a-In-Zn-O (In:Zn = 1:1) containing an H_i defect, charge +1, as a hydroxyl whose O is bonded to Zn at 1.97 Å, Zn at 2.02 Å, In at 2.46 Å, with the next O 1.94 Å from H | r²SCAN (remark: a learned potential made the glass; this method's wavenumbers just missed their lab check) | harmonic O-H stretch wavenumber 3490 cm-1 | O-H bond length 0.977 Å | Bader charge of H 0.60 e
a-Ga-Zn-O (Ga:Zn = 2:1) containing an H_i defect, charge +1, as a hydroxyl whose O is bonded to Ga at 1.89 Å, Zn at 2.15 Å, Zn at 2.15 Å, with the next O 2.31 Å from H | r²SCAN (remark: a learned potential made the glass; this method's wavenumbers just missed their lab check) | harmonic O-H stretch wavenumber 3548 cm-1 | O-H bond length 0.977 Å | Bader charge of H 0.61 e
interstitial H in amorphous In-Ga-Zn oxide (In:Ga:Zn = 2:1:1), charge +1, as a hydroxyl whose O is bonded to Zn at 2.06 Å, Ga at 2.08 Å, In at 2.12 Å, with the next O 1.73 Å from H | r²SCAN (remark: a learned potential made the glass; this method's wavenumbers just missed their lab check) | harmonic O-H stretch wavenumber 3089 cm-1 | O-H bond length 0.997 Å | Bader charge of H 0.62 e
a-InGaZnO4 with interstitial H, charge -1, as a hydroxyl whose O is bonded to Ga at 2.15 Å, In at 2.30 Å, In at 2.40 Å, with the next O 2.18 Å from H | r²SCAN (remark: a learned potential made the glass; this method's wavenumbers just missed their lab check) | harmonic O-H stretch wavenumber 3625 cm-1 | O-H bond length 0.973 Å | Bader charge of H 0.58 e
a-In-Ga-O (In:Ga = 3:1) containing an H_i defect, charge +1, as a hydroxyl whose O is bonded to In at 2.18 Å, In at 2.21 Å, In at 2.24 Å, with the next O 1.78 Å from H | r²SCAN (remark: a learned potential made the glass; this method's wavenumbers just missed their lab check) | harmonic O-H stretch wavenumber 3289 cm-1 | O-H bond length 0.988 Å | Bader charge of H 0.60 e
a-Ga2O3 with interstitial H, charge -1, as a hydroxyl whose O is bonded to Ga at 1.91 Å, Ga at 1.98 Å, with the next O 2.21 Å from H | r²SCAN (remark: a learned potential made the glass; this method's wavenumbers just missed their lab check) | harmonic O-H stretch wavenumber 3687 cm-1 | O-H bond length 0.968 Å | Bader charge of H 0.59 e
interstitial hydrogen in amorphous indium gallium zinc oxide (In:Ga:Zn = 3:1:1), charge -1, as a hydroxyl whose O is bonded to In at 2.24 Å, In at 2.31 Å, In at 2.65 Å, with the next O 1.83 Å from H | r²SCAN (remark: a learned potential made the glass; this method's wavenumbers just missed their lab check) | harmonic O-H stretch wavenumber 3489 cm-1 | O-H bond length 0.979 Å | Bader charge of H 0.59 e
a-In-Zn-O (In:Zn = 5:1) containing an H_i defect, charge +1, as a hydroxyl whose O is bonded to Zn at 2.01 Å, In at 2.17 Å, with the next O 2.18 Å from H | r²SCAN (remark: a learned potential made the glass; this method's wavenumbers just missed their lab check) | harmonic O-H stretch wavenumber 3709 cm-1 | O-H bond length 0.968 Å | Bader charge of H 0.58 e
interstitial hydrogen in amorphous indium gallium zinc oxide (In:Ga:Zn = 1:2:1), charge -1, as a hydroxyl whose O is bonded to Ga at 1.87 Å, In at 2.25 Å, with the next O 1.7 Å from H | r²SCAN (remark: a learned potential made the glass; this method's wavenumbers just missed their lab check) | harmonic O-H stretch wavenumber 3039 cm-1 | O-H bond length 1.000 Å | Bader charge of H 0.61 e
a-Ga-Zn-O (Ga:Zn = 1:1) containing an H_i defect, charge +1, as a hydroxyl whose O is bonded to Ga at 1.93 Å, Zn at 2.02 Å, Zn at 2.14 Å, with the next O 1.71 Å from H | r²SCAN (remark: a learned potential made the glass; this method's wavenumbers just missed their lab check) | harmonic O-H stretch wavenumber 3296 cm-1 | O-H bond length 0.983 Å | Bader charge of H 0.62 e
interstitial hydrogen in amorphous indium gallium zinc oxide (In:Ga:Zn = 1:3:2), charge +1, as a hydroxyl whose O is bonded to Ga at 2.16 Å, In at 2.23 Å, In at 2.41 Å, with the next O 1.74 Å from H | r²SCAN (remark: a learned potential made the glass; this method's wavenumbers just missed their lab check) | harmonic O-H stretch wavenumber 3049 cm-1 | O-H bond length 1.001 Å | Bader charge of H 0.62 e
interstitial H in amorphous In-Ga-Zn oxide (In:Ga:Zn = 5:1:6), charge -1, as a hydroxyl whose O is bonded to Zn at 1.90 Å, In at 2.34 Å, with the next O 1.92 Å from H | r²SCAN (remark: a learned potential made the glass; this method's wavenumbers just missed their lab check) | harmonic O-H stretch wavenumber 3574 cm-1 | O-H bond length 0.971 Å | Bader charge of H 0.55 e
interstitial hydrogen in amorphous indium gallium zinc oxide (In:Ga:Zn = 1:4:1), charge +1, as a hydroxyl whose O is bonded to Ga at 1.89 Å, In at 2.35 Å, Zn at 2.38 Å, with the next O 2.35 Å from H | r²SCAN (remark: a learned potential made the glass; this method's wavenumbers just missed their lab check) | harmonic O-H stretch wavenumber 3692 cm-1 | O-H bond length 0.970 Å | Bader charge of H 0.60 e
interstitial H in amorphous In-Zn oxide (In:Zn = 1:2), charge +1, as a hydroxyl whose O is bonded to In at 2.15 Å, In at 2.16 Å, with the next O 1.61 Å from H | r²SCAN (remark: a learned potential made the glass; this method's wavenumbers just missed their lab check) | harmonic O-H stretch wavenumber 2888 cm-1 | O-H bond length 1.005 Å | Bader charge of H 0.61 e
interstitial hydrogen in amorphous indium gallium zinc oxide (In:Ga:Zn = 5:1:3), charge +1, as a hydroxyl whose O is bonded to In at 2.21 Å, In at 2.24 Å, In at 2.37 Å, with the next O 1.78 Å from H | r²SCAN (remark: a learned potential made the glass; this method's wavenumbers just missed their lab check) | harmonic O-H stretch wavenumber 3198 cm-1 | O-H bond length 0.992 Å | Bader charge of H 0.61 e
interstitial H in amorphous In-Ga-Sn-Zn oxide (In:Ga:Sn:Zn = 2:1:1:2), charge +1, as a hydroxyl whose O is bonded to Zn at 1.99 Å, Zn at 2.03 Å, In at 2.33 Å, with the next O 1.67 Å from H | r²SCAN (remark: a learned potential made the glass; this method's wavenumbers just missed their lab check) | harmonic O-H stretch wavenumber 3129 cm-1 | O-H bond length 0.994 Å | Bader charge of H 0.62 e